Calculated properties

B in place of Si at the interface of TiN(001) on Si(001), 0.67×10¹⁴ per cm² | r2SCAN (remark: an idealized interface; this method failed its lab check) | segregation energy relative to bulk silicon: -0.54 eV | change in electron barrier height upon doping: 0.11 eV
InSbS₃(001) on a cubic Pr₂O₃(110) substrate | r2SCAN+rVV10 | work of separation: 0.56 J/m^2 | minimum distance across the interface d_min: 1.99 angstrom | potential step due to the interface dipole: 1.72 eV
NdS(100) contact on t-HfO₂(001) | r2SCAN+rVV10 with HSE06 band edges (remark: this method failed a lab check: a barrier's change between two metals on one substrate; 4f levels left out) | n-type Schottky barrier height: 1.33 eV | p-type Schottky barrier height: 4.97 eV
1L-PtS₂ in contact with Td-MoTe₂ | r2SCAN+rVV10 with HSE06 band edges (remark: this method failed a lab check: a barrier's change between two contacts, against spectra) | n-type Schottky barrier height: 0.704 eV | p-type Schottky barrier height: 1.946 eV